MgGeO2 (space group P4mm), at 6 GPa by DFT (PBE) → hole conductivity effective mass (directional harmonic mean) 0.653 m_0
ordered PbHf0.5Ti0.5O3 (space group R3m) by DFT (LDA) → hole conductivity effective mass (directional harmonic mean) 0.618 m_0